Computed values

Within MACE-MPA-0 (machine-learned potential), Na3UO4 in I4/mmm, no. 139 is found to have a formation energy of -2.52 eV per atom. When Na3UO4 (phase not stated) is measured, the formation enthalpy is -2024 kJ/mol, or -2.622 eV/atom (298.15 K, solution calorimetry).
Within MACE-MPA-0 (machine-learned potential), Mg2Zn4S5Se in Pmm2, no. 25 is found to have a formation energy of -0.78 eV per atom.